First-principles data

rhombohedral Ni2O6SrTe (space group R3, no. 146), neutral Ni vacancy defect (site 2 of 2), 40-atom cell, from the pure elements
functional: r2SCAN+rVV10
formation energy: 2.52 eV

monoclinic Au6In2Sn intermetallic (space group C2/m, no. 12), neutral In-on-Au antisite (next to 5 Au, 4 In and 1 Sn), 27-atom cell, from the pure elements
functional: DFT (PBEsol)
formation energy: 0.06 eV